Calculated properties

Compound  Space group  System  Theory  Theoretical band gap [eV]
NiCrSb2  P6_3/mmc  lattice fixed to that of NiWSb2  r²SCAN  0.00
CoPd4  I4/mmm  spins parallel  GGA-PBEsol  0.00
C13H6Cl2N3O2  P2_1/c  (001) plane strained biaxially by -4.5%, remaining dimensions unchanged  HSE06+D3  1.26
Al5PSb4  R3m  -  GGA-PBEsol  0.25
Hf2Pt2GaBi  Fdd2  -  HSE06  1.14
Cd2HgS2Te  Cm  at 3 GPa  HSE06  1.03
V2MoO8  C2/m  under 2 GPa pressure  HSE06  0.89
alpha-SrSiO3  C2/c  under uniaxial strain of +1.2% in the [010] direction  HSE06  6.39